an unsupported (111) nanosheet comprising 5 cationic layers of c-ZrO₂ (Fm-3m) (45 Å² surface cell, 2 H₂O added to each of the top and bottom faces) was studied in r²SCAN+rVV10 (remark: this method missed its lab check; the film left that phase as it relaxed, and what it became depends on the search; the bare film was held to its symmetry), where its ΔE per adsorbed H₂O with respect to the clean film (negative when adsorption is favored) equals -1.620 eV.
Within PBEsol on r²SCAN+rVV10 geometries, a freestanding HfO₂ membrane with (101) faces and 5 cation layers, derived from the tetragonal P42/nmc polymorph (indices for (a, b, c) = (3.6, 3.6, 5.2) Å, substitutional NH on O sites, 2 per 45 Å² on each side) (remark: not checked against measurements; the bare film is only metastable; it may have no barrier to the lower form; only metastable) is found to have an energy per O-to-NH exchange on the clean film by reaction with NH₃ and loss of H₂O (products minus reactants) of 0.895 eV.